Calculated properties

Formula  Space group  Case  Functional  Remark  Net magnetic moment [μB per atom]  measured
CoRh3  Pm-3m  under uniaxial strain of -0.75% in the [110] direction  DFT (PBEsol)  -  0.68  -
Fe4GaInNi2  P-4m2  in the Fe4Ni2AlGa lattice  r²SCAN-L  -  1.23  -
AlB2Mn2 MAB phase  -  -  DFT (PBEsol)  -  0.14  -
Fe3Pd2Ni  C2/m  at 9 GPa  vdW-DF-C09  -  1.58  -
Al2CoCu2  I4/mmm  -  DFT (PBEsol)  -  0.22  -
R-phase BiFeO3  -  shear strain of +3.6% between the [0001] and [11-20] directions  HSE06 hybrid DFT  -  0.00  BiFeO3 (perovskite): saturation moment per atom = 0.01 μB (in a saturating field, 5 K, weak ferromagnetism of canted antiferromagnet, epitaxial film, SQUID magnetometry)
CrFe2Ni9  P4/mmm  -  WC  -  1.00  -
MgMnSe2  P4/mmm  at 2.5 GPa  DFT (PBEsol)  not the ground state  1.14  -
W2CrTe4Se2  P3m1  -  BLYP  -  0.23  -
BrCl2IMn2  Cm  ↑↑↓ spin order  rev-vdW-DF2  -  0.56  -
Br2Cl2CrRb2  I4/mmm  -  r2SCAN meta-GGA  -  0.57  -
Cu3Ti2  P4/nmm  shear strain of +3.38% between the [100] and [001] directions  HSE06 hybrid DFT  -  0.10  -
AlCo3Mo2  P4/mmm  in the Ti3Mo2Al lattice  WC  -  0.85  -
Cu2DyPb  Fm-3m  -  r2SCAN meta-GGA  -  1.18  -
Al2CoFe  P4/mmm  P4/mmm ordering, 67% unlike pairs  BEEF-vdW  -  0.10  -
LiLa2RuO6  P21/c  +1% uniaxial strain along [100]  DFT (PBEsol)  -  0.30  -